First-principles data

Q: What does DFT-HSE06 give for orthorhombic Ta3Co4Rh (space group Cmmm) (remark: doubtful: the cell and its end members may not have kept one structure)?
A: The enthalpy of mixing ΔH_mix from the Cmmm end members Ta3Rh5 and Ta3Co5 is 11.01 meV/atom.

Task: estimate the DFT (LDA) result for orthorhombic Ta3Co2Rh3 (space group Cmmm) (remark: doubtful: it includes the strain energy of another functional's geometry).
Answer: enthalpy of mixing ΔH_mix from the Cmmm end members Ta3Rh5 and Ta3Co5 49.00 meV/atom